Calculated properties

- orthorhombic MnPd₃Au₂ in Cmmm, orthorhombic: r2SCAN magnetisation 0.60 T, spin polarisation at Fermi level -10 %
- C14H30CoN2O16 in P-1: r2SCAN+U+rVV10 magnetisation 0.069 T
- monoclinic CrV₂Te₄ in C2/m, monoclinic: r2SCAN magnetisation 0.54 T, spin polarisation at Fermi level 99 %
- tetragonal LaNi₂ in I4₁/amd, tetragonal: r2SCAN magnetisation 0.042 T, spin polarisation at Fermi level -13 %
- tetragonal K₂NaNiF₆ in I4/mmm, tetragonal: r2SCAN+U magnetisation 0.086 T
- Yb(SeO3)F in P21/c: r2SCAN magnetisation 0.15 T
- cubic Mn₅Co₂₄ in I4̄3m, cubic: r2SCAN magnetisation 2.20 T, spin polarisation at Fermi level -69 %
- CrMnP in P-62m: r2SCAN magnetisation 0.43 T, spin polarisation at Fermi level 29 %
- tetragonal NiRh₂Pd in P4/mmm, tetragonal: r2SCAN magnetisation 0.72 T, spin polarisation at Fermi level -43 %
- orthorhombic Ba₂MnGaSe₅ in Cmc2₁, orthorhombic: r2SCAN+rVV10 magnetisation 0.19 T, spin polarisation at Fermi level 100 %
- cubic TaCoRhGa in F4̄3m, cubic: r2SCAN magnetisation 0.41 T, spin polarisation at Fermi level 100 %
- orthorhombic Mo₃Cr₃Ge₂ in Pmm2, orthorhombic: r2SCAN magnetisation 0.099 T, spin polarisation at Fermi level 21 %